When CaSrNI (P-3m1) is calculated with rev-vdW-DF2, the calculated E_gap is 2.04 eV.

When Ag6Sc2MgCa3 (I4mm) is calculated with PET-OMAD-S (machine-learned potential), the vt (polycrystal) is 1.946 km/s and the Debye characteristic temperature from elastic data is 233.6 K.

We ran HISS on Nb2TaP5 (Cmc2_1) and found that its calculated E_gap is 0.00 eV.

We ran DFT-PBEsol on Zn3Ge3P3SbAs2 (Cm) and found that its enthalpy of formation is -0.11 eV per atom.

When TlCaSeCl (R3m) is calculated with r²SCAN+rVV10, the mean atomic volume is 29.3 A^3/atom.

We ran hybrid DFT (HSE06) on LuScAl4S8 (C2/m) and found that its lowest ω_opt(Γ) (< 0 if imaginary) is 88.32 cm⁻¹.

When ε-Ti2N (P4_2/mnm) (-0.75% axial strain in the [110] direction) is calculated with hybrid DFT (HSE06), the electronic density of states near the Fermi level (within about 0.2 eV) is 0.348 states/eV per atom, the elastic strain energy is 0.837 meV atom⁻¹ and the uniaxial stress σ (positive in tension) is -3.067 GPa.

When Ga2Te5 (I4/m) (+2.4% axial strain in the [001] direction) is calculated with PET-OMAD-S (machine-learned potential), the elastic strain energy is 3.460 meV atom⁻¹ and the uniaxial stress σ (positive in tension) is 1.519 GPa.

We ran rMS-RPBEl on RhSrP (P-6m2) and found that its mean atomic volume is 21.9 A^3/atom.

When La2MgCa (Pmm2) is calculated with DFT (r2SCAN), the lattice parameter along the a axis is 3.700 Å, the unit cell dimension b is 4.921 Å, the unit-cell edge length c is 7.535 Å, the density is 4.142 g/cm^3 and the ⟨dNN⟩ is 3.470 Å.

When Al3BP3Sb (Pmm2) is calculated with r²SCAN+D3(BJ), the mean atomic volume is 19.8 A^3/atom.

We ran hybrid DFT (HSE06) on Cu2BeCl4 (I-42m) and found that its calculated Eg^dir is 4.052 eV.

We ran vdW-DF on Ta2SrBa3O9 (P-3m1) and found that its enthalpy of formation is -3.41 eV per atom.

When orthorhombic TaLaO4 ((100) plane strained biaxially by -3%) is calculated with DFT-PBEsol, the calculated Eg^dir is 3.001 eV.

When Hg2CdMgSe4 (Pm) is calculated with r²SCAN+D3(BJ)-ATM (remark: doubtful), the mean electronic dielectric constant ε∞ is 7.482 and the orientationally averaged refractive index in the long-wavelength limit is 2.735.

When Ga3ZnY4 (P4/mmm) is calculated with BLYP, the calculated E_gap is 0.00 eV.

We ran DFT (LDA) on Ga2BNP2 (Cm) and found that its calculated E_gap is 0.24 eV.

When NaBaAgGeSe4 (I-4) is calculated with r²SCAN+rVV10, the enthalpy of formation is -1.07 eV per atom.

When Cu2BaSiS4 (I-42m) is calculated with DFT (LDA) (remark: doubtful: it includes the strain energy of another functional's geometry), the enthalpy of formation is -0.98 eV per atom.

When YPdP (P63/mmc) (on the lattice of LaPdP) is calculated with PET-OMat-S (machine-learned potential) (remark: without LO-TO splitting), the ω_max(Γ) is 237 cm⁻¹.

When PtCoW (Imm2) is calculated with DFT (r2SCAN), the mean atomic volume is 13.6 A^3/atom.

We ran DFT (r2SCAN) on W4Zn3CdO16 (P2) and found that its lowest ω_opt(Γ) (< 0 if imaginary) is 69.26 cm⁻¹, its mean electronic dielectric constant ε∞ is 4.804 and its orientationally averaged refractive index in the long-wavelength limit is 2.192.

When InAuHf (P4/nmm) is calculated with DFT (LDA) (remark: doubtful: it includes the strain energy of another functional's geometry), the enthalpy of formation is -0.34 eV per atom.

We ran DFT (r2SCAN) on SnGeSi4 (I-4m2) ((001) plane strained biaxially by -0.75%) and found that its εzz (z normal to the (001) plane) is 0.560 %.

When Zn2STe (P3m1) (-2.4% biaxial strain in the (11-20) plane) is calculated with hybrid DFT (HSE06), the lattice parameter along the a axis is 4.043 Å, the unit-cell edge length c is 19.62 Å, the density is 5.096 g/cm^3, the ⟨dNN⟩ is 2.413 Å, the shortest S–X distance (X in the first shell) is 2.309 Å and the distance from S to its farthest first-shell neighbor is 2.456 Å.

When BiInRb2I6 (R3) (4 GPa) is calculated with optB88-vdW, the mean atomic volume is 38.7 A^3/atom.

When Cu4TlS3 (P4/mmm) is calculated with DFT (LDA), the mean atomic volume is 16.0 A^3/atom.

When Mg3GeS4 (I-42m) is calculated with DFT-PBEsol (remark: doubtful: the cell is unstable against strain in DFT), the C11 is 63.57 GPa, the C12 is 49.66 GPa, the C13 is 49.46 GPa, the C33 is 63.39 GPa and the C44 is -6.15 GPa.

We ran PBEsol+D3(BJ) on KRbS (Pnma) (remark: doubtful: it includes the strain energy of another functional's geometry) and found that its enthalpy of formation is -1.20 eV per atom.

We ran DFT-PBEsol on BiLi2NaI6 (R3) ((0001) plane strained biaxially by +1.5%) and found that its elastic strain energy is 1.376 meV atom⁻¹ and its average in-plane stress (tensile positive) is 0.419 GPa.

When SrMg2Ag3 (P6/mmm) is calculated with DFT-PBEsol, the mean atomic volume is 22.1 A^3/atom.

When RhPS (P2_13) is calculated with hybrid DFT (HSE06), the mean atomic volume is 14.9 A^3/atom.